When Au$_{2}$FeF$_{8}$ [#14] is calculated with r²SCAN+U, the nearest-neighbour bond length d(Au–F) is 1.94 Å and the nearest-neighbour bond length d(Fe–F) is 1.95 Å.
We ran DFT (r2SCAN) on Ca$_{2}$N$_{2}$Br [#15] and found that its first-neighbor distance r(N–N) is 1.32 Å, its nearest-neighbour bond length d(Ca–N) is 2.23 Å and its nearest-neighbour bond length d(Ca–Br) is 3.02 Å.